Task: estimate the harmonic transition-state theory on r2SCAN+rVV10//rev-vdW-DF2 result for the reaction IrCl(CO)3* → IrCl(CO)2* + CO* on Si-terminated IrSi(011) (axes b < a < c) precovered with 7.6 Cl per nm² (cell cross-section 1.57 nm^2) (remark: the same calculation in rev-vdW-DF2 missed its lab check on clean surfaces' barriers; the layer rearranges into a higher form than its reference, and a lower one may exist; may be too fast, as any rise to the separated fragments isn't counted).
Answer: log10 of the reaction probability per collision from the gas (300 °C, if the layer doesn't block it) -1.0

Task: estimate the HSE06-D3(BJ)//r2SCAN+rVV10 result for the reaction O-P(NMe2)2* + H2O → O-P(NMe2)(OH)* + HNMe2 (co-reactant's ligand exchange; following O-H* + P(NMe2)3 → O-P(NMe2)2* + HNMe2; the grafted P is bonded to one O of the surface) on OH-terminated α-cristobalite SiO2(101) with 4.9 OH nm⁻² as single silanols (slab area 1.63 nm² per cell) (remark: r2SCAN+rVV10 missed its lab check on barriers; a higher saddle may lie on the way; a lower path may exist).
Answer: activation barrier (from the adsorbed state) 1.82 eV, transition-state energy (relative to the separated reactants) 1.05 eV and reverse barrier (from the adsorbed products) 1.84 eV

Q: What does PW6B95-D3(BJ)//ωB97X-D3(BJ) give for the product-side complex on the gas-phase ligand-exchange pathway from Nb(CH3)F4 + Al(CH3)3 to Nb(CH3)2F3 + Al(CH3)2F (2S+1 = 1) (remark: not checked against measurements)?
A: The enthalpy at 298 K relative to the separated reactants is -143.8 kJ/mol.

Q: What does r2SCAN meta-GGA give for a monolayer of SnSe isostructural with SnS (at +4% strain along the armchair axis with the other axis held, in a form that is relaxed from a start with the two planes slid opposite ways, and the metals close together between the chalcogens, on the polar form's lattice) (remark: not checked against measurements)?
A: The energy relative to the polar form is 113.81 meV per 4-atom cell.

Q: What does r2SCAN+rVV10 give for polar orthorhombic (Pca21) ZrO2 (+3% biaxial strain relative to the polar phase's (101) plane, lowest-energy orientation for this phase) (remark: not checked against measurements)?
A: The shortest edge of the pseudocubic cell is 5.093 Å, the middle edge of the pseudocubic cell is 5.213 Å and the longest edge of the pseudocubic cell is 5.294 Å.

Q: What does HSE06 hybrid DFT give for Mn_{Ti} in rutile (TiO2) (charge -1, spin 2, about D2h symmetry, nucleus: O with 2 Ti at 1.89 to 1.98 Å and 1 Mn at 1.95 Å, 1.95 Å from the atom with the most spin, mean of 4 alike)?
A: The principal ¹⁷O hyperfine value (smallest in size) is -1.86 MHz, the principal ¹⁷O hyperfine value (middle in size) is 2.40 MHz, the principal ¹⁷O hyperfine value (largest in size) is -2.54 MHz and the core-polarization part of the isotropic ¹⁷O hyperfine coupling is -0.46 MHz.

Task: estimate the DFT (PBEsol) result for non-crystalline Mo45Si30N25 (melt-and-quench method) (remark: a learned potential made the glass).
Answer: shortest distance from N to the nearest N 2.44 Å, shortest distance from N to the nearest Si 1.68 Å, shortest distance from N to the nearest Mo 1.93 Å, shortest distance from Si to the nearest Si 2.32 Å, shortest distance from Si to the nearest Mo 2.36 Å and shortest distance from Mo to the nearest Mo 2.41 Å

Task: estimate the HSE06 on r2SCAN geometries result for a Ga atom (bonded to 4 O; 2.63 Å from the defect) at interstitial H (charge -1; as a hydroxyl; nearest metals Ga at 2.5 Å, Ga at 2.6 Å, Ga at 2.6 Å, In at 2.8 Å and In at 2.8 Å) in amorphous In-Ga-Zn-O (In:Ga:Zn = 3:2:1) (remark: such values missed their lab check; a learned potential made the glass; it may ionize in a larger cell; metals trap two of the electrons, and in HSE06 such forms are almost never as stable as charge +1; includes a lasting rearrangement of the glass).
Answer: quadrupole coupling C_Q of ⁷¹Ga -19.0 MHz